Calculated properties

Q: What does r2SCAN give for BaNi2Al9 [P6/mmm]?
A: The calculated VBM–CBM gap is 0.0 eV.